Crystal; Space group; Functional; Remark; net spin moment [μB/atom]
Rb2AgPdCl5; P4/mmm; DFT (LDA); -; 0.00
WO2Br2; Cc; r2SCAN+rVV10; -; 0.00
PtPbBi; P213; r2SCAN+rVV10; -; 0.00
MgLi2H4; Pbam; r2SCAN+rVV10; -; 0.00
RbBF4; I41/amd; DFT (r2SCAN); -; 0.00
IrCa3Cl3; Pm-3m; r2SCAN+rVV10; -; 0.00
RhOF; Pmn21; DFT (r2SCAN); -; 0.00
TlCs2AsBr6; R-3; r2SCAN+rVV10; -; 0.00
OsSiTe; Pmn21; DFT (r2SCAN); -; 0.00
HfMoSi; F-43m; DFT (r2SCAN); -; 0.00
Ba2NaBrO6; Fm-3m; DFT (r2SCAN); -; 0.00
Fe2P-type BaI2; -; r2SCAN+rVV10; -; 0.00
CsGeI2Br; Pc; r2SCAN+rVV10; -; 0.00
NaKTeO4; Pmc21; DFT (r2SCAN); -; 0.00
NiHf6Sb2; P-62m; DFT (r2SCAN); -; 0.00
GaS; R-3m; r2SCAN+rVV10; -; 0.00
NiMgN; P-6m2; DFT (r2SCAN); -; 0.00
Lu2AsO4N3; P-1; r2SCAN+rVV10; -; 0.00
Ir2LaGeSi; I4mm; DFT (r2SCAN); -; 0.00
MoLiN2; R-3m; DFT (r2SCAN); -; 0.00
TiNa3RbS4; R3m; hybrid DFT (HSE06); -; 0.00
NiZnF6; P312; r2SCAN+U; -; 0.00
Ge4Ir2S5; Cmc21; DFT (r2SCAN); -; 0.00
BiAgCs2Br6; Fm-3m; r2SCAN+rVV10; -; 0.00
VRbTeO6; C2; DFT (r2SCAN); -; 0.00
FeTc2Ge; Fm-3m; DFT (r2SCAN); -; 0.00
vysotskite (PdS); P42/m; r2SCAN+rVV10; -; 0.00
BaRb2O2; P-3m1; r2SCAN+rVV10; -; 0.00
SnAuTb3S7; P63; DFT (r2SCAN); 4f moments left out; 0.00
PbInPd; F-43m; DFT (r2SCAN); -; 0.00
TaLaF8; P-42m; DFT (r2SCAN); -; 0.00
Cs2SnO6H6; R-3; r2SCAN+rVV10; -; 0.00